(100)-oriented InGa₄Sb₅ surface [Imm2, No. 44], 6.6 Å thin film by HLE16 -> ionization energy 5.78 eV
Rb4KH5 [R-3m], (11-20) surface, 4.1 Å film by HISS -> computed band gap 3.53 eV
In₂SnTe [I4̄2d, No. 122], zinc on the indium site (Zn_In), sublattice concentration 1/16 by PET-OMat-S (machine-learned potential) -> substitution energy 0.26 eV
LiNbO3-type LiTaO₃, selenium on the lithium site (Se_Li), sublattice concentration 1/8 by TASK -> computed gap between filled and empty levels 0.000 eV